Calculated properties

crystal & space group & case & functional & quadrupole coupling eQVzz/h of ³³S [MHz] & field-gradient asymmetry η & net spin on the atom (in its Voronoi cell) [electrons] & net s spin on the atom (in its PAW sphere) [electrons] & net p spin on the atom (in its PAW sphere) [electrons] & net d spin on the atom (in its PAW sphere) [electrons] \\
\hline
C & Fd-3m & S–Mg defect pair (S_{C}–Mg_{C}), charge +1, spin 1/2, about C3v symmetry, nucleus: S with 3 C at 1.75 Å and 1 Mg at 2.16 Å, part of the defect, 2.52 Å from the atom with the most spin & hybrid DFT (HSE06) & 19.9 & 0.00 & 0.101 & 0.051 & 0.087 & -0.019 \\